an O vacancy in amorphous In-Ga-Zn oxide (In:Ga:Zn = 2:1:2), 161-atom sample no. 6 by HSE06 (relaxed in HSE06) + transition-state theory with r2SCAN prefactors (remark: a learned potential made the glass; not checked against measurements; the highest saddle's energy is only estimated; corrected for the glass's own relaxation) -> log10 of the defect's diffusivity in cm²/s (charge +2, at 100 °C) -23.9, log10 of the defect's diffusivity in cm²/s (charge +2, at 200 °C) -19.2, log10 of the defect's diffusivity in cm²/s (charge +2, at 300 °C) -16.1, log10 of the defect's diffusivity in cm²/s (charge +2, at 400 °C) -14.0
oxygen vacancy in amorphous In–Zn–O (In:Zn = 1:2), simulation cell of 156 atoms, sample ID 7 by DD-PBE0 + transition-state theory with r2SCAN prefactors (remark: a learned potential made the glass; not checked against measurements; the highest saddle's energy is only estimated) -> log10 of the defect's diffusivity in cm²/s (charge +2, at 100 °C) -17.0, log10 of the defect's diffusivity in cm²/s (charge +2, at 200 °C) -13.7, log10 of the defect's diffusivity in cm²/s (charge +2, at 300 °C) -11.6, log10 of the defect's diffusivity in cm²/s (charge +2, at 400 °C) -10.1
an O vacancy in amorphous In-Ga-Zn oxide (In:Ga:Zn = 3:1:2), 168-atom sample no. 3 by HISS + transition-state theory with r2SCAN prefactors (remark: a learned potential made the glass; not checked against measurements; the highest saddle's energy is only estimated; corrected for the glass's own relaxation) -> log10 of the defect's diffusivity in cm²/s (at 100 °C, Fermi level at the conduction band minimum, with trapping at charge 0) -23.1, log10 of the defect's diffusivity in cm²/s (at 200 °C, Fermi level at the conduction band minimum, with trapping at charge 0) -18.4, log10 of the defect's diffusivity in cm²/s (at 400 °C, Fermi level at the conduction band minimum, with trapping at charge 0) -13.2
H interstitial in amorphous Ga2O3, simulation cell of 180 atoms, sample ID 2 by r2SCAN + transition-state theory (remark: a learned potential made the glass; the activation energy is too high, to judge by measurements) -> log10 of the defect's diffusivity in cm²/s (charge +1, at 100 °C) -17.5, log10 of the defect's diffusivity in cm²/s (charge +1, at 200 °C) -14.1, log10 of the defect's diffusivity in cm²/s (charge +1, at 300 °C) -11.9, log10 of the defect's diffusivity in cm²/s (charge +1, at 400 °C) -10.3
interstitial H in amorphous InGaZnO4 of low density (4.75 g/cm³), 168-atom sample no. 7 by HISS + transition-state theory with r2SCAN prefactors (remark: a learned potential made the glass; the activation energy is too high, to judge by measurements) -> log10 of the defect's diffusivity in cm²/s (charge +1, at 100 °C) -23.6, log10 of the defect's diffusivity in cm²/s (charge +1, at 200 °C) -18.9, log10 of the defect's diffusivity in cm²/s (charge +1, at 300 °C) -15.8, log10 of the defect's diffusivity in cm²/s (charge +1, at 400 °C) -13.7
oxygen vacancy (V_O) in amorphous indium gallium zinc oxide with In:Ga:Zn = 5:1:3, simulation cell of 168 atoms, sample ID 6 by r2SCAN + transition-state theory (remark: a learned potential made the glass; not checked against measurements) -> log10 of the defect's diffusivity in cm²/s (charge +2, at 100 °C) -14.7, log10 of the defect's diffusivity in cm²/s (charge +2, at 200 °C) -11.9, log10 of the defect's diffusivity in cm²/s (charge +2, at 300 °C) -10.0, log10 of the defect's diffusivity in cm²/s (charge +2, at 400 °C) -8.8
interstitial H in a non-crystalline In-Ga-Zn mixed oxide (In:Ga:Zn = 1:1:2 by moles of metal), simulation cell of 162 atoms, sample ID 2 by HSE06 (relaxed in HSE06) + transition-state theory with r2SCAN prefactors (remark: a learned potential made the glass; the activation energy is too high, to judge by measurements) -> log10 of the defect's diffusivity in cm²/s (at 100 °C, Fermi level at the conduction band minimum, with trapping at charge -1) -16.6, log10 of the defect's diffusivity in cm²/s (at 200 °C, Fermi level at the conduction band minimum, with trapping at charge -1) -13.6, log10 of the defect's diffusivity in cm²/s (at 300 °C, Fermi level at the conduction band minimum, with trapping at charge -1) -11.8, log10 of the defect's diffusivity in cm²/s (at 400 °C, Fermi level at the conduction band minimum, with trapping at charge -1) -10.4
oxygen vacancy in amorphous In–Zn–O (In:Zn = 5:1), simulation cell of 174 atoms, sample ID 2 by HSE06 + transition-state theory with r2SCAN prefactors (remark: a learned potential made the glass; not checked against measurements) -> log10 of the defect's diffusivity in cm²/s (at 100 °C, Fermi level at the conduction band minimum, with trapping at charge 0) -15.2, log10 of the defect's diffusivity in cm²/s (at 200 °C, Fermi level at the conduction band minimum, with trapping at charge 0) -12.6, log10 of the defect's diffusivity in cm²/s (at 300 °C, Fermi level at the conduction band minimum, with trapping at charge 0) -10.9, log10 of the defect's diffusivity in cm²/s (at 400 °C, Fermi level at the conduction band minimum, with trapping at charge 0) -9.8